{"formula": "Cd2Hg4Zn6Te9Se3", "sg": "Fmm2", "xc": "Stillinger-Weber (force field)", "transverse speed of sound in a polycrystal [km/s]": 1.745, "elastic Debye temperature [K]": 188.6}
{"formula": "ScFe4As2", "sg": "P42/mnm", "xc": "r2SCAN", "remark": "doubtful", "volume [Å³/atom]": 14}
{"formula": "(100)-oriented Pb2HgS3 surface", "sg": "C2/m", "case": "thickness t = 12.0 Å", "xc": "LDA", "remark": "doubtful: it includes the strain energy of another functional's geometry", "surface energy [J/m2]": 0.4}
{"formula": "D024 TiPd3", "xc": "r2SCAN+SOC", "density of states within about 0.4 eV of the Fermi level [states/eV per atom]": 0.450}
{"formula": "MgZrTiO5", "sg": "Cmc21", "xc": "LDA", "calculated widest gap near the Fermi level [eV]": 3.203, "calculated gap between filled and empty levels [eV]": 3.203}
{"formula": "1T-hafnium ditelluride", "sg": "P-3m1", "case": "Sc replacing Hf, 1 of 9 replaced", "xc": "BEEF-vdW", "remark": "doubtful", "density of states within about 0.4 eV of the Fermi level [states/eV per atom]": 0.219}
{"formula": "SrFeCr2O8", "sg": "P-3m1", "case": "neutral vacancy on the O sublattice (1-fold site), calculated in a cell of 36 atoms", "xc": "r2SCAN", "remark": "doubtful: the run may have ended in a false, metastable or unconverged electronic or spin state", "density of states within about 0.4 eV of the Fermi level [states/eV per atom]": 0.277, "spin polarisation near the Fermi level [%]": -41.31, "net spin moment of the cell [μB]": 15.03}
{"formula": "(110)-oriented TaRu3Al2 surface", "sg": "P4/mmm", "case": "thickness t = 4.3 Å", "xc": "HISS+SOC", "work function [eV]": 4.7}